| crystal | system | functional | remark | result |
|---|---|---|---|---|
| hydroxylated α-cristobalite SiO2(101) (single silanols, 4.9 OH/nm²) | C atom (bonded to 3 H and Ga; one of 2 alike) of intact adsorbed GaMe2(OiPr), adsorbate coverage of 0.61 per nm² | PBEsol ΔSCF on r2SCAN+rVV10 geometries | not checked against measurements | core-level C 1s binding-energy shift (relative to C bonded to 3 H and Ga in gaseous GaMe2(OiPr), a mean over 2 such atoms) -0.67 eV |
| hydroxyl-covered monoclinic HfO2(-111) with OH densities of 2.3 nm⁻² (terminal) and 2.3 nm⁻² (bridging) | surface O atom (bonded to 2 Hf, and to Ta of the adsorbate; 0.6 Å below the adsorbate-free surface's top heavy atom) beside the adsorbed product of the step O-Ta(NMe2)4* + H2O → O-Ta(NMe2)3(OH)* + HNMe2 (earlier: Ta(NMe2)5 binds at O-H and loses NMe2 as HNMe2), adsorbate coverage of 0.76 per nm² | r2SCAN ΔSCF on r2SCAN+rVV10 geometries | its lab check passed, but had no case like this; the product may have lower forms | binding energy E_b of the oxygen 1s level with respect to the vacuum level of the surface without adsorbates (calibrated to one measured line) 535.13 eV; O 1s chemical shift referenced to the substrate's own O 1s line -0.07 eV; O 1s core-level shift excluding final-state screening, relative to the same line of the substrate -0.02 eV; final-state relaxation term in BE(O 1s) − BE(substrate O 1s) -0.05 eV |